When thortveitite-type In2Si2O7 (+1% uniaxial strain along [001]) is calculated with GGA-PBEsol, the calculated lowest direct bandgap is 2.842 eV.

When BaSrLi2P2 (P-3m1) is calculated with MACE-MPA-0 (machine-learned potential), the Voigt–Reuss–Hill shear modulus is 28.40 GPa, the Hill-averaged Young's modulus is 70.66 GPa, the elastic stiffness coefficient c11 is 92.11 GPa, the elastic stiffness coefficient c12 is 28.63 GPa, the elastic stiffness coefficient c13 is 27.75 GPa and the elastic stiffness coefficient c33 is 66.52 GPa.

We ran GGA-PBEsol on NbRh2 (P6_3/mmc) (on the lattice of NbCo2) and found that its DOS near EF (about ±0.4 eV) is 0.974 states/eV per atom.

We ran MACE-MPA-0 (machine-learned potential) on CdCuTiSe4 (I-4) (remark: doubtful: it relaxed to a cell whose proportions differ from the given one's by over 8%) and found that its Voigt–Reuss–Hill shear modulus is 8.21 GPa, its Hill-averaged Young's modulus is 21.19 GPa, its elastic stiffness coefficient c11 is 35.57 GPa, its elastic stiffness coefficient c12 is 15.07 GPa, its elastic stiffness coefficient c13 is 12.87 GPa and its elastic stiffness coefficient c33 is 15.41 GPa.